Simulation summary

## amorphous In77Sn17Ga6 oxide
r²SCAN+rVV10 results
remark: a learned potential made the glass
harmonic heat capacity (500 K): 0.424 J/(g K)
harmonic heat capacity (600 K): 0.436 J/(g K)

## non-crystalline CaAlSiOx (Ca:Al:Si = 36:33:31)
r²SCAN+rVV10 results
remark: a learned potential made the glass
harmonic heat capacity (100 K): 0.283 J/(g K)
harmonic heat capacity (150 K): 0.440 J/(g K)
harmonic heat capacity (200 K): 0.566 J/(g K)
harmonic heat capacity (250 K): 0.666 J/(g K)
harmonic heat capacity (300 K): 0.746 J/(g K)
harmonic heat capacity (400 K): 0.858 J/(g K)